Calculated properties

Within DFT (r2SCAN), Y$_{3}$Ni$_{3}$Al (space group Cmcm) is found to have a plasma frequency of 3.03 eV, a root-mean-square Fermi velocity of 2.95 ×10⁵ m/s, an electrical resistivity times electron MFP of 17.7 ×10⁻¹⁶ Ω m², a minimum unscreened plasma frequency of 2.48 eV, a largest principal plasma frequency of 3.83 eV and a ρλ along the most favorable axis of 12.7 ×10⁻¹⁶ Ω m². Within r²SCAN+rVV10, Na$_{2}$Cu$_{2}$Te$_{3}$ (space group C2/m) is found to have a plasma frequency of 2.32 eV, a root-mean-square Fermi velocity of 3.76 ×10⁵ m/s, an electrical resistivity times electron MFP of 36.3 ×10⁻¹⁶ Ω m², a minimum unscreened plasma frequency of 0.98 eV, a largest principal plasma frequency of 3.32 eV and a ρλ along the most favorable axis of 17.9 ×10⁻¹⁶ Ω m². Within r²SCAN+rVV10, K$_{3}$Pu$_{2}$HfSe$_{6}$ (space group C2/m) is found to have a plasma frequency of 0.62 eV, a root-mean-square Fermi velocity of 0.86 ×10⁵ m/s, an electrical resistivity times electron MFP of 131 ×10⁻¹⁶ Ω m², a minimum unscreened plasma frequency of 0.28 eV, a largest principal plasma frequency of 0.86 eV and a ρλ along the most favorable axis of 66.5 ×10⁻¹⁶ Ω m². Y$_{3}$AgGa$_{2}$ (space group P4/mmm) was studied in DFT (r2SCAN), where its plasma frequency equals 3.16 eV, its root-mean-square Fermi velocity equals 3.65 ×10⁵ m/s, its electrical resistivity times electron MFP equals 20.2 ×10⁻¹⁶ Ω m², its minimum unscreened plasma frequency equals 2.69 eV, its largest principal plasma frequency equals 3.37 eV and its ρλ along the most favorable axis equals 18.3 ×10⁻¹⁶ Ω m².